2H-WS2 (P63/mmc) with P on 1.56% of the S sites (5.7×10²⁰ cm⁻³), bulk layered crystal, periodic array of neutral dopants, at the undoped r2SCAN+rVV10 lattice, no spin-orbit coupling | TASK on r2SCAN+rVV10 geometries (remark: not checked against measurements) | Fermi level below the valence band edge 0.331 eV | Fermi level below the conduction band edge 1.641 eV
dissociation of adsorbed cyclo[CH2CH2CH2CH2CH] into cyclo[CH2CH2CH2CHCH]* and H* on Si/Ti-terminated Ti5Si3(0001) | RPBE//rev-vdW-DF2 (remark: its magnetic state may differ from rev-vdW-DF2's; the program warned about an electronic state) | activation barrier from the adsorbed reactant 0.98 eV
gas-phase reaction YCl3(PH3) → YCl3 + PH3 | PBE0-D3(BJ) | Y-P distance to the leaving ligand in the reactant 2.903 Å | total Wiberg-Mayer bond order to the leaving ligand 0.47 | relaxed force constant of the bond that breaks 54 N/m | Bader charge on the leaving ligand in the reactant 0.10 e | electronic dissociation energy to unrelaxed fragments 98 kJ/mol
cubic silicon (Si) (space group Fd-3m), silicon recoil atom, bonded to 4 Si, 144-atom cell at 0 K, kicked along [0.29 0 -1], 44° from pointing at a bonded neighbour, on a line that passes 1.4 Å from the Si atom 4.3 Å ahead | r2SCAN molecular dynamics (remark: not checked against measurements; may depend on the cell's size, as an interstitial ended nearer an image of its vacancy; may be too low, as the damage wasn't relaxed; from the kinematics of one head-on collision with a free atom) | minimum H ion energy to give the threshold recoil (for any lasting damage) 177 eV | minimum He ion energy to give the threshold recoil (for any lasting damage) 54.3 eV | minimum B ion energy to give the threshold recoil (for any lasting damage) 29.5 eV | minimum F ion energy to give the threshold recoil (for any lasting damage) 24.6 eV | minimum Ar ion energy to give the threshold recoil (for any lasting damage) 24.4 eV | minimum As ion energy to give the threshold recoil (for any lasting damage) 29.9 eV
thermal ALD of Ru on Ru(0001) from Ru(C2H5)Cp(CO)2, then HCOOH, doses: 10 Pa for 2 s then 100 Pa for 10 s, with 5 s purges | a mean-field microkinetic model on rev-vdW-DF2 (worse than guessing on published processes) (remark: this model missed its lab check; the model has no sink for the precursor's carbon, so any that stays limits growth; no sign that the precursor is stable; rests on which adsorbates are assumed to crowd each other; the precursor may go on decomposing, so the real window may end far lower; the film may be impure) | highest temperature of the ALD window (scanned from 50 to 400 °C) 400 °C
low-density a-InGaZnO4 model with ρ = 5.53 g·cm⁻³, In atom (with a share of the trapped electrons; neighbours O at 2.07, 2.15, 2.25 and 2.50 Å; nearest metal In at 2.86 Å; 2.55 Å from the defect) at interstitial H (charge -1; as a hydroxyl; nearest metals Zn at 2.5 Å, Zn at 2.5 Å, In at 2.6 Å, Ga at 2.7 Å and Ga at 2.9 Å) | r2SCAN ΔSCF (remark: not checked against measurements; a learned potential made the glass; metals trap two of the electrons, and in HSE06 such forms are almost never as stable as charge +1; without the cell's charged background, about 0.2 eV higher per unit of positive charge) | core-level In 3d binding-energy shift (relative to its element's mean in the defect-free film) 0.01 eV
hydroxylated (101) surface of α-cristobalite SiO2, 4.9 OH nm⁻², all single silanols, reaction O-MoCl4* + iPrOH → O-MoCl3(OiPr)* + HCl (co-reactant's ligand exchange; following O-H* + MoCl5 → O-MoCl4* + HCl; the grafted Mo is bonded to one O of the surface), 1.63 nm² cell | HSE06-D3(BJ)//r2SCAN+rVV10 with a CCSD(T) cluster correction (remark: r2SCAN+rVV10 missed its lab check on barriers) | activation barrier (from the adsorbed state) 0.93 eV | transition-state energy (relative to the separated reactants) -0.27 eV | reverse barrier (from the adsorbed products) 0.08 eV | overall barrier (largest rise from any state to a later one, desorption included) 1.15 eV
the reaction Ti(NH3)Cl3* → Ti(NH2)Cl3* + H* on N/Ti-terminated TiN(100) | rev-vdW-DF2 (remark: this method missed its lab check) | activation barrier from the adsorbed reactant 0.48 eV
AlFI* → AlF* + I* on Al/Ir-terminated IrAl(110) | optB88-vdW//rev-vdW-DF2 (remark: the same calculation in rev-vdW-DF2 missed its lab check; DFT didn't follow the whole path) | activation barrier from the adsorbed reactant 0.17 eV
polar orthorhombic (Pca21) ZrO2 with Gd on 12.5% of the cation sites and compensating vacancies on 3.12% of the O sites, (111) film at 0% biaxial strain, one quasi-random Zr28Gd4O62 cell | DFT-r2SCAN (remark: not checked against measurements; a more distorted form of the stress-free polar phase is lower) | mean static permittivity (at fixed strain) 27.1 | static permittivity normal to the film (at fixed strain) 25.7 | mean optical permittivity 4.86 | static permittivity along the long axis a (at fixed strain) 21.4 | static permittivity along b (at fixed strain) 27.3 | static permittivity along the polar axis c (at fixed strain) 32.5
rutile SnO2(110) pre-fluorinated to 4.7 terminal and 4.7 bridging F per nm², with 3.1 HF per nm² subsequently adsorbed, removal of one surface atom as SnF4(g), 1.29 nm² cell | rev-vdW-DF2//r2SCAN+rVV10 (remark: not checked against measurements; a rebuilt layer, which a real surface needn't reach; an upper bound; sensitive to the slab's thickness) | removal energy (at the easiest site found, with any ligands taken from the surface) 1.20 eV
a-HfO2 with 6.7 F/nm², reaction MoF6 → MoF5* + F* (with one of the surface's O pulled off it and onto the Mo in the product's settled form), 1.19 nm² cell | optB88-vdW//r2SCAN+rVV10 (remark: r2SCAN+rVV10 missed its lab check on barriers; one patch of a glass that a learned potential made; the slab has a lower form) | transition-state energy (relative to the separated reactants) -1.25 eV